First-principles data

Compound & Case & Method & Remark & Mean N-Si distance [Å] & Mean Si-Si distance [Å] & Mean N-Ti distance [Å] & Mean Si-Ti distance [Å] & Mean Ti-Ti distance [Å] \\
\hline
amorphous Ti$_{35}$Si$_{22}$N$_{43}$ & NM calculation, pair cutoffs r$_{i}$ + r$_{j}$ + 0.45 Å from covalent radii & r2SCAN meta-GGA & a learned potential made the glass & 1.75 & 2.43 & 2.11 & 2.78 & 3.11 \\